DFT results

[r2SCAN meta-GGA] Cu (Fm-3m, #225), substitutional Ni-P pair (both on Cu sites), 108-site supercell, 3.61 Å apart, on lattice sites 3.57 Å apart, sharing 4 host neighbours: change in relaxation volume upon pair formation = -0.1 Å3, greatest distance moved by a host atom = 0.03 Å, partial charge on nickel from Bader analysis = -0.07 e, minimum Ni-Cu distance = 2.50 Å, displacement of Ni from the ideal lattice site = 0.03 Å, partial charge on phosphorus from Bader analysis = -0.56 e
[r2SCAN meta-GGA] NiAl (Pm-3m, #221), F-O pair (both atoms off-center substitutionals on Ni sites), CsCl type structure, 108-site supercell, 2.40 Å apart, on lattice sites 2.86 Å apart, sharing no host neighbours, F beside 2 Al, O beside 4 Al: change in relaxation volume upon pair formation = -1.5 Å3, greatest distance moved by a host atom = 0.26 Å, partial charge on fluorine from Bader analysis = -1.00 e, minimum F-Al distance = 1.87 Å, displacement of F from the ideal lattice site = 0.97 Å, partial charge on oxygen from Bader analysis = -1.78 e
[r2SCAN meta-GGA] Rh (Fm-3m, #225), interstitial C paired with interstitial N, 108-site supercell, 4.05 Å apart, sharing 1 host neighbour, C beside 6 Rh, N beside 6 Rh: change in relaxation volume upon pair formation = 0.5 Å3, greatest distance moved by a host atom = 0.16 Å, partial charge on carbon from Bader analysis = -0.57 e, minimum C-Rh distance = 1.94 Å, partial charge on nitrogen from Bader analysis = -0.89 e, minimum N-Rh distance = 1.93 Å
[r2SCAN meta-GGA] Ir (Fm-3m), Mn-C pair (Mn on Ir's site and interstitial C), 108-site supercell, 3.37 Å apart, sharing 3 host neighbours, C beside 6 Ir: change in relaxation volume upon pair formation = 0.1 Å3, greatest distance moved by a host atom = 0.11 Å, partial charge on manganese from Bader analysis = 0.99 e, minimum Mn-Ir distance = 2.69 Å, displacement of Mn from the ideal lattice site = 0.04 Å, partial charge on carbon from Bader analysis = -0.61 e
[r2SCAN meta-GGA] Ru (P63/mmc, #194), F-O complex (off-center substitutional F at the Ru site, interstitial O), 96-site supercell, 3.32 Å apart, sharing no host neighbours, F beside 3 Ru, O beside 4 Ru: change in relaxation volume upon pair formation = -0.2 Å3, greatest distance moved by a host atom = 0.37 Å, partial charge on fluorine from Bader analysis = -0.69 e, minimum F-Ru distance = 2.19 Å, displacement of F from the ideal lattice site = 0.69 Å, partial charge on oxygen from Bader analysis = -0.97 e